Simulation summary

[LDA] C6HI2N3O6 (C2) (remark: doubtful): electron band mass = 4.65 m_0
[r2SCAN] YbKBr3 (Pm-3m, no. 221), +0.75% (111) biaxial strain: electron band mass = 0.38 m_0
[r2SCAN] AlInSc3N5 (R3m, no. 160), -0.75% (10-10) biaxial strain (remark: doubtful): electron band mass = 0.49 m_0
[vdW-DF-C09] ZrAl2BaO6 (P21/c, no. 14), at a pressure of 2.5 GPa (remark: doubtful): electron band mass = 0.87 m_0
[r2SCAN] AgCaTeF (P4/nmm, no. 129), [001] axis strained uniaxially by -1%: electron band mass = 0.26 m_0
[PBEsol] WSr3O6 (C2/m, no. 12), +2% (010) biaxial strain: electron band mass = 0.93 m_0
[mTASK] ZrAu3NaTe4 (P-42m, no. 111), -1.2% (100) biaxial strain (remark: doubtful): electron band mass = 2.55 m_0
[OFR2] BiAlCa2O6 (I4/m, no. 87): electron band mass = 0.37 m_0
[SCAN] TlLi2AsS4 (I-42m, no. 121): electron band mass = 0.89 m_0
[PBEsol+D3(BJ)+U] CsLaS2 (P63/mmc): electron band mass = 0.59 m_0
[r2SCAN] TiSeO (P31, no. 144): electron band mass = 1.53 m_0
[r²SCAN+D3(BJ)] C40H24S2 (P-1, no. 2), at a pressure of 3 GPa (remark: doubtful: the cell isn't fully relaxed): electron band mass = 0.50 m_0
[r²SCAN+D4] PF3 (Ama2), -0.75% biaxial strain in the (100) plane: electron band mass = 1.85 m_0
[HSE06] AuAgBa2Te2F2 (P-4m2, no. 115): electron band mass = 0.28 m_0
[rVV10] Si2H7NS (Cc, no. 9), -0.75% (001) biaxial strain (remark: doubtful: the cells may differ in a second way, such as a distortion that only some of them made, so their differences needn't come from the stated change): electron band mass = 0.61 m_0
[r2SCAN] CdZnSe2 (Pmc21): electron band mass = 0.11 m_0